SiO2 on Si0.75Ge0.25(110) pseudomorphic to Si, Si dangling bond (backed by three Si, a centre of the Pb family) with added SH near the interface, 0.8 Å into the Si0.75Ge0.25 from interface 2 | HISS (remark: one site in one model; the site was built around H, so may be tight; a lower structure may be missing; not checked against measurements) | passivation reaction energy (negative if exothermic) exchanging atoms with orthorhombic S8 and H2 molecules (Fermi level at mid-gap of Si0.75Ge0.25) -0.61 eV | defect passivation reaction energy from H2S evolving 1/2 H2, exothermic negative, E_F at midgap of Si0.75Ge0.25 -0.12 eV